First-principles data

Crystal	Space group	Case	Functional	Remark	Result
polar orthorhombic Hf0.5Zr0.5O2 (No. 29) with 3.12% of the anions replaced by N and 1.56% of the O sites vacant to balance charge	-	(001) film, -2% biaxial strain, one Hf16Zr16O61N2 SQS	r2SCAN+rVV10	not checked against measurements	mean static relative permittivity at constant strain 21.3; ε_⊥ (static, normal to the film plane, fixed strain) 23.4; average ion-clamped dielectric constant ε_∞ 4.99; ε_a at fixed strain (static, long axis) 18.8; static dielectric constant along b at fixed strain 21.7; ε_c at fixed strain (static, polar axis) 23.4
Ge4Se3S	P-1, triclinic	interstitial Ru atom, alloy with ordered site occupancies, growth conditions best suited to forming the defect, μ_Ru − μ_Ru(elemental) = -1.02 eV	r2SCAN+rVV10 with HSE06 band edges	a lower state may be missing; an unsure finite-size correction; not checked against measurements	formation energy E_f of the defect with charge +4 for a Fermi level at the top of the valence band 1.76 eV